1. WO3 (amorphous), reaction W-O + NH3 → W-NH2 + H-O of one molecule with one W-O bond, at one 1.83 Å bond picked for a low product, with the attacked W bonded to 6 O, and the leaving O to 2 W at an angle of 112° to the bond: r²SCAN+rVV10 (remark: this method missed its lab check on reaction energies; a learned potential made the glass; other bonds change too; its cells are open ones, with large voids; the search is unsure in glasses with a metal; the attacked bond doesn't fully break) Gibbs free energy of reaction at 25 °C with each gas at 1 bar -0.16 eV, Gibbs free energy of reaction at 400 °C with each gas at 1 bar 0.45 eV, Gibbs free energy of reaction at 900 °C with each gas at 1 bar 1.20 eV